the aqueous oxidation of the Ge-Ge bond of GeH2-Ge on an edge of a ten-atom cage cut from germanium and capped with H, as on a (100) face (a cluster model of germanium) by H2O2, 3 further explicit waters, etchant at 1 mol/L, one-step oxidation by PBE0-D3(BJ)/SMD//B3LYP-D4 (remark: this method missed its lab check; the change with temperature is unreliable; B3LYP-D4 and ωB97M-V disagree, so the saddle may be misplaced; ωB97M-V's barriers for Ge and SiGe are far above those from measured etch rates) => log10 of the Eyring rate per bond in s⁻¹ (80 °C, 1 mol/L of etchant) -10.6
aqueous cleavage of the Si-O bond of Si(OH)2-O in the ring Si(OH)2O(SiH2O) (a cluster model of strained SiO2) by F⁻ with NH4⁺, extra explicit H2O: 3, etchant: 1 mol/L, preassociated, mechanism: associative by DLPNO-CCSD(T)/CBS//B3LYP-D4 plus ωB97M-V/SMD solvation (remark: this method missed its lab check; the change with temperature is unreliable) => log10 of the Eyring rate per bond in s⁻¹ (80 °C, 1 mol/L of preassociated etchant) 7.5
Si–C bond cleavage in the low-k organosilicate cluster model Si(OSiH$_{3}$)$_{2}$(OH)–CH$_{3}$ by OH⁻ with N(CH$_{3}$)$_{4}$⁺ in aqueous solution, extra explicit H2O: 3, etchant: 1 mol/L, preassociated, mechanism: associative by r²SCAN-D4/SMD//B3LYP-D4 (remark: this method missed its lab check; the change with temperature is unreliable; B3LYP-D4 and ωB97M-V disagree, so the saddle may be misplaced) => log10 of the Eyring rate per bond in s⁻¹ (80 °C, 1 mol/L of preassociated etchant) -8.2
aqueous cleavage of the Si-Si bond of SiH(OSiH3)2-SiH3 (a cluster model of silicon's native oxide) by OH⁻ with N(CH3)4⁺, extra explicit H2O: 3, etchant: 1 mol/L, preassociated, mechanism: associative by PBE0-D3(BJ)/SMD//B3LYP-D4 (remark: this method missed its lab check; the change with temperature is unreliable) => log10 of the Eyring rate per bond in s⁻¹ (80 °C, 1 mol/L of preassociated etchant) 6.4
Si–O bond cleavage in Si(OH)$_{2}$F-OSi(OH)$_{3}$ (a cluster model of SiO$_{2}$) by H$_{3}$PO$_{4}$ in aqueous solution, with 2 extra explicit water molecules and 1 M etchant, via an associative route by PBE0-D3(BJ)/SMD//B3LYP-D4 (remark: this method missed its lab check; the change with temperature is unreliable) => log10 of the Eyring rate per bond in s⁻¹ (80 °C, 1 mol/L of etchant) 4.4, log10 of the Eyring rate per bond in s⁻¹ (160 °C, 1 mol/L of etchant) 3.9
wet chemical oxidation of the Si-Si bond of SiH$_{2}$(OH)-SiH$_{3}$ (Si cluster model) with aqueous H$_{2}$SO$_{5}$, 3 more explicit waters, c(etchant) = 1 mol/L, etchant preassembled, oxidation in multiple steps by LC-ωPBE-D3(BJ)/SMD//B3LYP-D4 (remark: this method missed its lab check; the change with temperature is unreliable) => log10 of the Eyring rate per bond in s⁻¹ (80 °C, 1 mol/L of preassociated etchant) -3.9, log10 of the Eyring rate per bond in s⁻¹ (130 °C, 1 mol/L of preassociated etchant) -2.8
Hf-O bond breaking by OH⁻(aq) in HfO$_{2}$ modeled as a Hf(OH)F$_{2}$-OHf(OH)$_{3}$ cluster, reactants plus 3 explicit H2O, etchant conc. 1 M, hydrolysis route by LC-ωPBE-D3(BJ)/SMD//B3LYP-D4 (remark: this method missed its lab check; the change with temperature is unreliable; the metal has fewer neighbors than in many solids, so may react far more easily than its film; the metal may hold too few waters; ωB97M-V's barriers on metals are below measured ones; forms with a further bridge, which can be much lower, were left out) => log10 of the Eyring rate per bond in s⁻¹ (80 °C, 1 mol/L of etchant) 3.0
Si-Si bond rupture of Si(OH)$_{2}$-Si under attack by F⁻ (with NH$_{4}$⁺) in aqueous solution, on an edge of a ten-atom cage of silicon with H caps, as on a (100) face (cluster model), extra explicit H2O: 3, etchant: 1 mol/L, preassociated, mechanism: associative by ωB97M-V/C-PCM//B3LYP-D4 (remark: this method missed its lab check; the change with temperature is unreliable) => log10 of the Eyring rate per bond in s⁻¹ (80 °C, 1 mol/L of preassociated etchant) 5.0
aqueous Si-Si bond oxidation by H$_{2}$O$_{2}$ with added HCl in the SiH$_{2}$(SiH$_{3}$)-SiH$_{3}$ cluster used to model silicon, concerted oxidation pathway, 3 extra explicit waters, 1 mol L⁻¹ pre-associated etchant by ωB97M-V/SMD//B3LYP-D4 (remark: this method missed its lab check; the change with temperature is unreliable) => log10 of the Eyring rate per bond in s⁻¹ (80 °C, 1 mol/L of preassociated etchant) -8.3
reaction of HF$_{2}$⁻(aq) with the low-k SiOCH model cluster Si(CH$_{3}$)(OH)$_{2}$-OSiH$_{3}$ that cleaves the Si–O bond, with 2 extra explicit water molecules and 1 M etchant, via an associative route by PBE0-D3(BJ)/SMD//B3LYP-D4 (remark: this method missed its lab check; the change with temperature is unreliable) => log10 of the Eyring rate per bond in s⁻¹ (80 °C, 1 mol/L of etchant) 2.5
the aqueous cleavage of the Ge-Ge bond of Ge(GeH3)(OH)F-GeH3 (a cluster model of germanium) by OH⁻, 3 further explicit waters, etchant at 1 mol/L, associative path by PBE0-D3(BJ)/SMD//B3LYP-D4 (remark: this method missed its lab check; the change with temperature is unreliable; ωB97M-V's barriers for Ge and SiGe are far above those from measured etch rates) => log10 of the Eyring rate per bond in s⁻¹ (80 °C, 1 mol/L of etchant) 1.5
Sn-O hydrolysis step in acidic wet etching of SnO$_{2}$ (modeled by the Sn(OH)$_{3}$-OSn(OH)$_{3}$ cluster) with aqueous H$_{3}$O⁺, reactants plus 2 explicit H2O, etchant conc. 1 M, hydrolysis route by PBE0-D3(BJ)/SMD//B3LYP-D4 (remark: this method missed its lab check; the change with temperature is unreliable; rough, as its top isn't a saddle; the metal has fewer neighbors than in many solids, so may react far more easily than its film; the metal may hold too few waters; ωB97M-V's barriers on metals are below measured ones; forms with a further bridge, which can be much lower, were left out) => log10 of the Eyring rate per bond in s⁻¹ (80 °C, 1 mol/L of etchant) 7.0, log10 of the Eyring rate per bond in s⁻¹ (160 °C, 1 mol/L of etchant) 8.1
aqueous cleavage of the Sn-O bond of Sn(CH3)2(OH)-OSn(OH)2CH3 (a cluster model of a tin-oxo resist) by acid hydrolysis with H3O⁺, reactants plus 3 explicit H2O, etchant conc. 1 M, hydrolysis route by r²SCAN-D4/SMD//B3LYP-D4 (remark: this method missed its lab check; the change with temperature is unreliable; rough, as its top isn't a saddle; the metal has fewer neighbors than in many solids, so may react far more easily than its film; the metal may hold too few waters; ωB97M-V's barriers on metals are below measured ones; forms with a further bridge, which can be much lower, were left out) => log10 of the Eyring rate per bond in s⁻¹ (80 °C, 1 mol/L of etchant) 7.8, log10 of the Eyring rate per bond in s⁻¹ (160 °C, 1 mol/L of etchant) 8.9
breaking of the silicon-silicon bond in SiH$_{2}$(SiH$_{3}$)-SiH$_{3}$ (a molecular model of silicon) by the HF$_{2}$⁻ ion in water, with 6 extra explicit water molecules and 1 M etchant, via an associative route by ωB97M-V/C-PCM//B3LYP-D4 (remark: this method missed its lab check; the change with temperature is unreliable; rough, as its top isn't a saddle) => log10 of the Eyring rate per bond in s⁻¹ (80 °C, 1 mol/L of etchant) -5.0
H$_{3}$PO$_{4}$ cleavage of the Si-O bond of Si(CH$_{2}$CH$_{2}$CF$_{3}$)(CH$_{3}$)$_{2}$-OSiH$_{3}$, a cluster model of a silylated oxide or low-k film, in water, microsolvated by 3 additional H2O, c(etchant) = 1 mol/L, direct path without an adduct by r²SCAN-D4/SMD//B3LYP-D4 (remark: this method missed its lab check; the change with temperature is unreliable) => log10 of the Eyring rate per bond in s⁻¹ (80 °C, 1 mol/L of etchant) -4.2, log10 of the Eyring rate per bond in s⁻¹ (160 °C, 1 mol/L of etchant) -3.1
reaction Ge(GeH$_{3}$)(OH)$_{2}$-GeH$_{3}$ + HF$_{2}$⁻ (Ge-Ge cleavage, aqueous, Ge cluster model), with 6 extra explicit water molecules and 1 M etchant, via an associative route by r²SCAN-D4/SMD//B3LYP-D4 (remark: this method missed its lab check; the change with temperature is unreliable; ωB97M-V's barriers for Ge and SiGe are far above those from measured etch rates) => log10 of the Eyring rate per bond in s⁻¹ (80 °C, 1 mol/L of etchant) -5.8
Si nitride Si-N bond cleavage by HF$_{2}$⁻ (SiF$_{3}$-NHSiH$_{3}$ cluster, aqueous phase), 1 further explicit water, etchant at 1 mol/L, associative path by r²SCAN-D4/SMD//B3LYP-D4 (remark: this method missed its lab check; the change with temperature is unreliable; with so few waters the barrier may be far off; ωB97M-V's Si-N barriers are far below those from measured etch rates) => log10 of the Eyring rate per bond in s⁻¹ (80 °C, 1 mol/L of etchant) 8.6
Ta-O hydrolysis step in acidic wet etching of Ta$_{2}$O$_{5}$ (modeled by the TaO(OH)$_{2}$-OTaO(OH)$_{2}$ cluster) with aqueous H$_{3}$O⁺, reactants plus 4 explicit H2O, etchant conc. 1 M, hydrolysis route by LC-ωPBE-D3(BJ)/SMD//B3LYP-D4 (remark: this method missed its lab check; the metal has fewer neighbors than in many solids, so may react far more easily than its film; the metal may hold too few waters; ωB97M-V's barriers on metals are below measured ones; forms with a further bridge, which can be much lower, were left out) => log10 of the Eyring rate per bond in s⁻¹ (25 °C, 1 mol/L of etchant) 1.5
Si-N bond breaking by H2O (H$_{3}$PO$_{4}$-assisted, aqueous, Si3N4 cluster model Si(NH$_{2}$)$_{2}$F-NH$_{2}$), with 3 extra explicit water molecules and 1 M etchant, via an associative route by ωB97M-V/C-PCM//B3LYP-D4 (remark: this method missed its lab check; the change with temperature is unreliable; another of the molecules may react from a side branch more easily; ωB97M-V's Si-N barriers are far below those from measured etch rates) => log10 of the Eyring rate per bond in s⁻¹ (80 °C, 1 mol/L of etchant) 4.4, log10 of the Eyring rate per bond in s⁻¹ (160 °C, 1 mol/L of etchant) 5.9
the aqueous cleavage of the Si-N bond of Si(NH2)(OH)2-N(SiH3)2 (a cluster model of silicon nitride) by water (helped by NH3), 3 further explicit waters, etchant at 1 mol/L, associative path by r²SCAN-D4/SMD//B3LYP-D4 (remark: this method missed its lab check; the change with temperature is unreliable; ωB97M-V's Si-N barriers are far below those from measured etch rates) => log10 of the Eyring rate per bond in s⁻¹ (80 °C, 1 mol/L of etchant) 3.9
Si–Si bond cleavage in the SiGe cluster model Si(OH)$_{3}$-Si(SiH$_{3}$)(GeH$_{3}$)$_{2}$ by F⁻ in aqueous solution, with 3 extra explicit water molecules and 1 M etchant, via an associative route by LC-ωPBE-D3(BJ)/SMD//B3LYP-D4 (remark: this method missed its lab check; the change with temperature is unreliable) => log10 of the Eyring rate per bond in s⁻¹ (80 °C, 1 mol/L of etchant) 3.6
neutral In–As bond hydrolysis in In(OH)$_{2}$(H$_{2}$O)–AsH$_{2}$ (InAs cluster model) in water, 2 extra explicit H2O, pure water, hydrolysis reaction by r²SCAN-D4/SMD//B3LYP-D4 (remark: this method missed its lab check; the change with temperature is unreliable; the metal has fewer neighbors than in many solids, so may react far more easily than its film; the metal may hold too few waters; ωB97M-V's barriers on metals are below measured ones) => log10 of the Eyring rate per bond in s⁻¹ (80 °C, in pure water) -1.1, log10 of the Eyring rate per bond in s⁻¹ (160 °C, in pure water) 0.3
the aqueous oxidation of the Si-Si bond of Si(OH)2-Si on an edge of a ten-atom cage cut from silicon and capped with H, as on a (100) face (a cluster model of silicon) by H2O2 with HCl, 3 further explicit waters, etchant at 1 mol/L, its parts already together, multistep oxidation by r²SCAN-D4/SMD//B3LYP-D4 (remark: this method missed its lab check; the change with temperature is unreliable) => log10 of the Eyring rate per bond in s⁻¹ (80 °C, 1 mol/L of preassociated etchant) 2.8
Ti–N bond cleavage in Ti(OH)$_{3}$-NHTi(OH)$_{3}$ (a cluster model of an oxidized titanium nitride surface) by HF$_{2}$⁻ in aqueous solution, 3 additional explicit waters, etchant concentration 1 mol/L, via initial coordination of the entering group to the metal by ωB97M-V/C-PCM//B3LYP-D4 (remark: this method missed its lab check; the change with temperature is unreliable; the metal has fewer neighbors than in many solids, so may react far more easily than its film; the metal may hold too few waters; ωB97M-V's barriers on metals are below measured ones; forms with a further bridge, which can be much lower, were left out) => log10 of the Eyring rate per bond in s⁻¹ (80 °C, 1 mol/L of etchant) 10.3
cleavage by aqueous HF of the Ge–N bond in a GeF$_{3}$-NH$_{2}$ cluster modeling the oxidized surface of germanium nitride, with 3 extra explicit water molecules and 1 M etchant, via an associative route by ωB97M-V/C-PCM//B3LYP-D4 (remark: this method missed its lab check; the change with temperature is unreliable) => log10 of the Eyring rate per bond in s⁻¹ (80 °C, 1 mol/L of etchant) -1.4
aqueous OH⁻ etching of the Si–O bond of Si(OH)$_{3}$-OC$_{2}$H$_{5}$ (cluster model of deposited SiO$_{2}$), with 3 extra explicit water molecules and 1 M etchant, via an associative route by LC-ωPBE-D3(BJ)/SMD//B3LYP-D4 (remark: this method missed its lab check; the change with temperature is unreliable) => log10 of the Eyring rate per bond in s⁻¹ (80 °C, 1 mol/L of etchant) 3.8
oxidation of the Si–Ge bond in the SiGe cluster model SiH$_{2}$(GeH$_{3}$)-GeH$_{3}$ by HOCl in aqueous solution, etchant conc. 1 M, single-step oxidation, 3 added explicit H₂O by r²SCAN-D4/SMD//B3LYP-D4 (remark: this method missed its lab check; the change with temperature is unreliable; only the oxidant's O transfer was searched, and its Cl transfer may be much faster; ωB97M-V's barriers for Ge and SiGe are far above those from measured etch rates) => log10 of the Eyring rate per bond in s⁻¹ (80 °C, 1 mol/L of etchant) 1.4
the aqueous cleavage of the Ga-P bond of Ga(OH)2(H2O)-PH2 (a cluster model of GaP) by H3PO4, no further explicit waters, etchant at 1 mol/L, a path on which the metal first binds the new group by LC-ωPBE-D3(BJ)/SMD//B3LYP-D4 (remark: this method missed its lab check; the change with temperature is unreliable; the metal has fewer neighbors than in many solids, so may react far more easily than its film; the metal may hold too few waters; ωB97M-V's barriers on metals are below measured ones) => log10 of the Eyring rate per bond in s⁻¹ (80 °C, 1 mol/L of etchant) 5.8, log10 of the Eyring rate per bond in s⁻¹ (160 °C, 1 mol/L of etchant) 7.1
reaction in water in which H$_{2}$O$_{2}$, acting with the F⁻ anion, oxidizes the Ge–Si bond of Ge(SiH$_{3}$)$_{2}$(OH)-SiH$_{3}$ (a molecular model of SiGe), 3 more explicit waters, c(etchant) = 1 mol/L, etchant preassembled, oxidation in multiple steps by ωB97M-V/C-PCM//B3LYP-D4 (remark: this method missed its lab check; the change with temperature is unreliable; ωB97M-V's barriers for Ge and SiGe are far above those from measured etch rates) => log10 of the Eyring rate per bond in s⁻¹ (80 °C, 1 mol/L of preassociated etchant) 2.8
Si-N bond scission by aqueous H$_{3}$PO$_{4}$ in Si(NH$_{2}$)$_{3}$-NH$_{2}$ (a model cluster for Si3N4), with 4 extra explicit water molecules and 1 M etchant, via an associative route by LC-ωPBE-D3(BJ)/SMD//B3LYP-D4 (remark: this method missed its lab check; the change with temperature is unreliable; ωB97M-V's Si-N barriers are far below those from measured etch rates) => log10 of the Eyring rate per bond in s⁻¹ (80 °C, 1 mol/L of etchant) 4.6, log10 of the Eyring rate per bond in s⁻¹ (160 °C, 1 mol/L of etchant) 6.3
the aqueous cleavage of the Ge-Ge bond of Ge(OGeH3)2(GeH3)-GeH3 (a cluster model of germanium under its native oxide) by HF2⁻, 3 further explicit waters, etchant at 1 mol/L, direct path with no adduct by ωB97M-V/C-PCM//B3LYP-D4 (remark: this method missed its lab check; the change with temperature is unreliable; ωB97M-V's barriers for Ge and SiGe are far above those from measured etch rates) => log10 of the Eyring rate per bond in s⁻¹ (80 °C, 1 mol/L of etchant) -5.7
Si-O hydrolysis step in acidic wet etching of SiGe (modeled by the Si(GeH$_{3}$)$_{3}$-OH cluster) with aqueous H$_{3}$O⁺, with 3 extra explicit water molecules and 1 M etchant, via an associative route by PBE0-D3(BJ)/SMD//B3LYP-D4 (remark: this method missed its lab check; the change with temperature is unreliable; probably too high, as the hydronium must stay beside the bond) => log10 of the Eyring rate per bond in s⁻¹ (80 °C, 1 mol/L of etchant) 1.4, log10 of the Eyring rate per bond in s⁻¹ (160 °C, 1 mol/L of etchant) 1.9